amorphous InGaZnO4 of low density (5.53 g/cm³), O atom (bonded to 1 In and 2 Ga at 1.89 to 2.07 Å), defect-free, quenched sample 6; r2SCAN meta-GGA (remark: such values missed their lab check; a learned potential made the glass); ¹⁷O quadrupolar coupling constant C_Q: 6.13 MHz; asymmetry parameter η of the electric field gradient tensor: 0.60
low-cristobalite SiO2 (101) facet terminated by single silanols at 4.9/nm², C atom (in C13H17HfO; bonded to 3 H and C; one of 2 alike) of the adsorbed product of the step O-H* + Hf(MeCp)2Me(OMe) → O-Hf(MeCp)2(OMe)* + CH4, coverage = 0.61/nm2; r2SCAN+rVV10 (remark: the product may have lower forms); r(C-H): 1.09 Å; r(C-C): 1.49 Å; vertical offset Δz from the highest non-H atom of the pre-adsorption surface: 1.7 Å